DFT results

GGA-PBEsol run on IrNi3GeSi3 (space group Pm), +1.5% biaxial strain in the (001) plane, other dimensions held finished: mean nearest-neighbour distance = 2.335 Å, shortest Ge nearest-neighbour distance = 2.334 Å, distance from Ge to its farthest first-shell neighbor = 2.798 Å
LDA run on Al2PAs (space group P3m1), +2% biaxial strain in the (0001) plane, other dimensions held finished: mean nearest-neighbour distance = 2.404 Å, shortest Al nearest-neighbour distance = 2.370 Å, distance from Al to its farthest first-shell neighbor = 2.453 Å
rev-vdW-DF2 run on ordered WSe0.25Te1.75 (space group No. 156), -3% [1-100] uniaxial strain, lateral dimensions fixed finished: mean nearest-neighbour distance = 2.687 Å, shortest Te nearest-neighbour distance = 2.712 Å, distance from Te to its farthest first-shell neighbor = 2.736 Å
GGA-PBEsol run on Sr2SbCl (space group No. 156), cell parameters taken from Ca2SbCl finished: mean nearest-neighbour distance = 2.870 Å, avg. 1NN shell distance (Sr site) = 3.021 Å
GGA-PBEsol run on MoSnSe4, nanosheet finished: mean nearest-neighbour distance = 2.555 Å, distance between the outermost atomic planes = 3.131 Å, unit-cell edge length a = 3.445 Å, b = 6.828 Å, average distance from the Mo site to its 6 nearest neighbors = 2.533 Å
GGA-PBEsol run on ordered Hf0.75Ti0.25N (space group No. 221), cell parameters taken from Hf3ZrN4 finished: mean nearest-neighbour distance = 2.258 Å, average distance from the Ti site to its 6 nearest neighbors = 2.258 Å
GGA-PBEsol run on WPbO4 (space group No. 52), cell parameters taken from WSnO4 finished: mean nearest-neighbour distance = 1.921 Å, average distance from the Pb site to its 4 nearest neighbors = 2.373 Å
GGA-PBE run on Hg4SeTe3 (space group R3m), +1% uniaxial strain along [0001], other dimensions held finished: mean nearest-neighbour distance = 2.828 Å, shortest Te nearest-neighbour distance = 2.876 Å, distance from Te to its farthest first-shell neighbor = 2.908 Å
GGA-PBE run on WZrS4, nanosheet finished: mean nearest-neighbour distance = 2.459 Å, distance between the outermost atomic planes = 3.207 Å, unit-cell edge length a = 3.339 Å, b = 5.934 Å, average distance from the Zr site to its 6 nearest neighbors = 2.566 Å
GGA-PBE run on ZrHf3O8 (space group Cmmm), +1.8% shear strain between [001] and [100] finished: mean nearest-neighbour distance = 2.097 Å, shortest O nearest-neighbour distance = 2.087 Å, distance from O to its farthest first-shell neighbor = 2.124 Å
GGA-PBEsol run on tin dioxide (space group No. 14), cell parameters taken from TiO2 finished: mean nearest-neighbour distance = 1.983 Å, average distance from the Sn site to its 7 nearest neighbors = 2.054 Å
GGA-PBE run on IrPtSi2 (space group Pmn21), on the lattice of IrNiSi2 finished: mean nearest-neighbour distance = 2.371 Å, average distance from the Pt site to its 10 nearest neighbors = 2.587 Å
GGA-PBEsol run on BaAg4La (space group No. 216), cell parameters taken from BaMg4La (remark: doubtful) finished: mean nearest-neighbour distance = 3.273 Å
GGA-PBEsol run on Fe2Pt3Pd3 (space group No. 99), cell parameters taken from Fe2Pt3Ni3 finished: mean nearest-neighbour distance = 2.579 Å, average distance from the Pd site to its 12 nearest neighbors = 2.603 Å
PBE+D3(BJ) run on CdI2-type TiBr2 (space group P-3m1), on the lattice of TiTe2 finished: mean nearest-neighbour distance = 2.651 Å, average distance from the Br site to its 3 nearest neighbors = 2.651 Å
r²SCAN run on NbWS2Te2, nanosheet, ε_biax = +0.5% in plane finished: mean nearest-neighbour distance = 2.532 Å, distance between the outermost atomic planes = 3.341 Å, shortest Nb nearest-neighbour distance = 2.444 Å, distance from Nb to its farthest first-shell neighbor = 2.806 Å
GGA-PBEsol run on orthorhombic lanthanum tantalate, +3.6% biaxial strain in (001), no Poisson relaxation finished: mean nearest-neighbour distance = 2.047 Å, shortest Ta nearest-neighbour distance = 1.918 Å, distance from Ta to its farthest first-shell neighbor = 2.058 Å
GGA-PBEsol run on SnSe, sheet finished: mean nearest-neighbour distance = 2.687 Å, distance between the outermost atomic planes = 2.710 Å, unit-cell edge length a = 4.238 Å, b = 4.238 Å, average distance from the Sn site to its 3 nearest neighbors = 2.875 Å
GGA-PBEsol run on thallium indium disulfide-III (space group No. 194), +2% biaxial strain in (11-20), no Poisson relaxation finished: mean nearest-neighbour distance = 2.784 Å, shortest In nearest-neighbour distance = 2.647 Å, distance from In to its farthest first-shell neighbor = 2.677 Å
GGA-PBEsol run on TaNbC2 (space group R-3m), +3.6% biaxial strain in the (0001) plane, other dimensions held finished: mean nearest-neighbour distance = 2.271 Å, shortest Nb nearest-neighbour distance = 2.288 Å, distance from Nb to its farthest first-shell neighbor = 2.288 Å
r²SCAN run on ordered Hf0.125Ti0.875Si (space group No. 8), -2.4% [010] uniaxial strain, lateral dimensions fixed finished: mean nearest-neighbour distance = 2.457 Å, shortest Si nearest-neighbour distance = 2.336 Å, distance from Si to its farthest first-shell neighbor = 2.807 Å
r²SCAN run on YAl3O6 (space group No. 12), -3.6% biaxial strain in (001), no Poisson relaxation finished: mean nearest-neighbour distance = 1.792 Å, shortest Y nearest-neighbour distance = 2.179 Å, distance from Y to its farthest first-shell neighbor = 2.307 Å
GGA-PBE run on B4 zinc oxide, +2% [11-20] uniaxial strain, lateral dimensions fixed finished: mean nearest-neighbour distance = 2.016 Å, shortest Zn nearest-neighbour distance = 2.016 Å, distance from Zn to its farthest first-shell neighbor = 2.024 Å
GGA-PBE run on WCrO6 (space group Cmm2), +3.6% shear strain between [010] and [001] finished: mean nearest-neighbour distance = 1.717 Å, shortest W nearest-neighbour distance = 1.774 Å, distance from W to its farthest first-shell neighbor = 2.164 Å
GGA-PBE run on niobium diselenide, nanosheet, ε_biax = +0.5% in plane finished: mean nearest-neighbour distance = 2.619 Å, distance between the outermost atomic planes = 3.346 Å, shortest Se nearest-neighbour distance = 2.619 Å, distance from Se to its farthest first-shell neighbor = 2.619 Å
GGA-PBE run on dicobalt boride (space group No. 140), +3% biaxial strain in (001), no Poisson relaxation finished: mean nearest-neighbour distance = 2.159 Å, shortest B nearest-neighbour distance = 2.127 Å, distance from B to its farthest first-shell neighbor = 2.174 Å
GGA-PBEsol run on In4Ga2Se5S, nanosheet, ε_biax = -1.5% in plane finished: mean nearest-neighbour distance = 2.497 Å, distance between the outermost atomic planes = 5.386 Å, shortest In nearest-neighbour distance = 2.517 Å, distance from In to its farthest first-shell neighbor = 2.757 Å
GGA-PBEsol run on In2Al2S5O (space group C2), +2% uniaxial strain along [100], other dimensions held finished: mean nearest-neighbour distance = 2.262 Å, shortest Al nearest-neighbour distance = 2.042 Å, distance from Al to its farthest first-shell neighbor = 2.042 Å
PBE+D3(BJ) run on SO6I2 (space group No. 15), [010], [100] shear strain component = +2.25% finished: mean nearest-neighbour distance = 1.720 Å, shortest I nearest-neighbour distance = 1.995 Å, distance from I to its farthest first-shell neighbor = 2.018 Å
GGA-PBEsol run on TiVO4 (space group No. 31), [001], [100] shear strain component = +2.25% finished: mean nearest-neighbour distance = 1.798 Å, shortest O nearest-neighbour distance = 1.708 Å, distance from O to its farthest first-shell neighbor = 1.950 Å
r²SCAN run on Sn5Ge7 (space group No. 5), +3% biaxial strain in (010), no Poisson relaxation finished: mean nearest-neighbour distance = 2.623 Å, shortest Sn nearest-neighbour distance = 2.697 Å, distance from Sn to its farthest first-shell neighbor = 2.929 Å
GGA-PBEsol run on Ga3P2As (space group No. 156), [11-20], [0001] shear strain component = +3% finished: mean nearest-neighbour distance = 2.365 Å, shortest Ga nearest-neighbour distance = 2.352 Å, distance from Ga to its farthest first-shell neighbor = 2.446 Å